First-principles data

Within r2SCAN, NiDySb2 (P4/nmm, no. 129) is found to have a mean atomic volume of 22.5 Å3/atom.
MnCr5 (C2/m, no. 12) was studied in PET-OMat-S (machine-learned potential), where its mean atomic volume equals 11.5 Å3/atom.
Within PBEsol, SnSrTeO6 (P312, no. 149) is found to have a mean atomic volume of 14.6 Å3/atom.
Cu4Sr3BaO6 (P1, no. 1) was studied in HSE06, where its mean atomic volume equals 19.2 Å3/atom.